formula	symmetry	system	functional	remark	result
trigonal BaGa2H2	P-3m1	substitutional carbon on the hydrogen site, 1 of 12 replaced	PBE	doubtful	DOS near EF (about ±0.4 eV) 0.193 states/eV per atom
NiCoO2	R-3m	Cu substituting for Co, 1 in 7	LDA	-	DOS near EF (about ±0.4 eV) 0.810 states/eV per atom; total spin magnetic moment of the cell 0.008 μ_B; maximum atom-resolved spin moment 0.004 μ_B
LiRhAl2	I4/mmm	under +2% of biaxial strain in the (001) plane	PBEsol	-	DOS near EF (about ±0.4 eV) 0.374 states/eV per atom
CdSiCTe	R3m	Al substituting for Cd, 1 in 7	PBEsol	-	DOS near EF (about ±0.4 eV) 0.196 states/eV per atom